Computed values

[PBE] ZrO2 (zirconium(IV) oxide) in #137, 6 GPa: static dielectric constant κ = 50.4; vs lab value: ZrO2 (tetragonal, P42/nmc) at ambient pressure: static permittivity = 26 (ceramic, 298 K, at 100 kHz)
[LDA] rock-salt MgS in Fm-3m, +2% biaxial strain in the (001) plane: static dielectric constant κ = 16.3; vs lab value: unstrained MgS (rock salt, Fm-3m): static permittivity = 11
[LDA] CsBiF6 (caesium hexafluorobismuthate) in #148: static dielectric constant κ = 5.3
[PBEsol] α-hexaboron monoxide, [1-100] axis strained by +1.6%, remaining dimensions unchanged: static dielectric constant κ = 6.5
[PBEsol] wurtzite lithium bromide, uniaxial strain ε = -3% along [1-100]: static dielectric constant κ = 4.7; vs lab value: unstrained LiBr (Fm-3m): static permittivity = 13.2 (table mostly at 300 K)
[PBEsol] In3AlGa2P6 in #157, ε_biax = -1% in the (0001) plane (remark: doubtful): static dielectric constant κ = 12.5
[PBE] ordered Sn0.25Ge0.5Si0.25O2 in #47, (001) plane strained biaxially by +1.5%, remaining dimensions unchanged (remark: doubtful): static dielectric constant κ = 23.4
[PBEsol] MgAs2O6 in P42/mnm (remark: doubtful): static dielectric constant κ = 14.6